Simulation summary

SevenNet-0 (machine-learned potential) gives TaNbC<sub>2</sub> [R-3m, rhombohedral] a volume per atom of 11 Å3/atom.
RPBE gives a two-dimensional (2D) nanosheet of MoSeTe (under an in-plane biaxial strain of +3%) an electron work function of 4.7 eV.
LDA predicts that HfZrNi<sub>2</sub>Si<sub>4</sub> [Pm, monoclinic] (remark: doubtful: it includes the strain energy of another functional's geometry) has an E<sub>form</sub> of -0.7 eV/atom.
PET-OMat-S (machine-learned potential) predicts that SnSi<sub>2</sub>O<sub>6</sub> [C222, orthorhombic] (ε<sub>biax</sub> = +1.5% in the (001) plane) has a volume per atom of 17 Å3/atom.